Calculated properties

formula, case, theory, remark, result
non-crystalline InGaZnO4 formed by cooling at 270 kelvin per picosecond, "O atom (neighbours Ga at 1.84 Å (which has 4 O), Zn at 1.99 Å (4 O), Zn at 2.04 Å (4 O); 1.84 Å from the defect) at an O vacancy holding one H (charge +1; as H on metal; the missing O was bonded to 1 In and 2 Zn; nearest metals Zn at 1.8 Å, In at 2.2 Å, Zn at 2.3 Å, In at 2.8 Å and Ga at 3.1 Å)", HSE06 on r²SCAN geometries, "such values missed their lab check; a learned potential made the glass; includes a lasting rearrangement of the glass; the sign means little, as η is near 1", ¹⁷O quadrupolar coupling constant C_Q 2.75 MHz; EFG asymmetry parameter η 0.92
a-In–Ga–Zn–O with cation ratio In:Ga:Zn = 5:1:6, "O atom (bonded to 2 In and 2 Zn; 3.01 Å from the defect) at interstitial H (charge -1; as H on metal; nearest metals In at 1.8 Å, Zn at 2.2 Å, Zn at 2.5 Å, Zn at 3.2 Å and In at 3.3 Å)", LAK on r²SCAN geometries, such values missed their lab check; a learned potential made the glass; usually not the lowest form at this charge, ¹⁷O quadrupolar coupling constant C_Q 2.50 MHz
a-In–Ga–Zn–O with cation ratio In:Ga:Zn = 1:2:1, "O atom (bonded to 2 In and 1 Ga at 1.89 to 2.17 Å), defect-free, melt-quenched sample 2", r²SCAN with semicore states, such values missed their lab check; a learned potential made the glass, ¹⁷O quadrupolar coupling constant C_Q 3.94 MHz
amorphous indium-zinc oxide (1:1 In:Zn), "O atom (bonded to 3 In; 3.55 Å from the defect) at an O vacancy holding two H (charge +2; as one H on metal and a hydroxyl; the missing O was bonded to 4 In; nearest metals In at 2.0 Å, In at 2.1 Å, In at 2.4 Å, In at 2.6 Å and In at 3.5 Å)", LAK on r²SCAN geometries, such values missed their lab check; a learned potential made the glass, ¹⁷O quadrupolar coupling constant C_Q 4.66 MHz
amorphous gallium-zinc oxide (5:1 Ga:Zn), "O atom (bonded to 2 Ga and 1 Zn at 1.85 to 2.04 Å), defect-free, melt-quenched sample 1", r²SCAN with semicore states, such values missed their lab check; a learned potential made the glass, ¹⁷O quadrupolar coupling constant C_Q 5.10 MHz
amorphous In-Ga-Zn oxide (In:Ga:Zn = 2:1:1), "O atom (bonded to 3 In and 1 Ga; 3.92 Å from the defect) at interstitial H (charge -1; as H on metal; nearest metals Zn at 1.6 Å, Ga at 1.8 Å, In at 3.0 Å, In at 3.2 Å and Zn at 3.3 Å)", DFT (r2SCAN), such values missed their lab check; a learned potential made the glass; usually not the lowest form at this charge, ¹⁷O quadrupolar coupling constant C_Q -1.20 MHz; EFG asymmetry parameter η 0.15
a-In–Ga–Zn–O with cation ratio In:Ga:Zn = 4:2:3, "O atom (bonded to 1 Ga and 2 Zn at 1.80 to 2.03 Å), defect-free, melt-quenched sample 3", HSE06 on r²SCAN geometries, such values missed their lab check; a learned potential made the glass, ¹⁷O quadrupolar coupling constant C_Q 4.86 MHz
a-In–Ga–Zn–O with cation ratio In:Ga:Zn = 10:1:1, "O atom (bonded to 3 In at 2.05 to 2.16 Å), defect-free, melt-quenched sample 4", DFT (r2SCAN), such values missed their lab check; a learned potential made the glass, ¹⁷O quadrupolar coupling constant C_Q 4.66 MHz; EFG asymmetry parameter η 0.58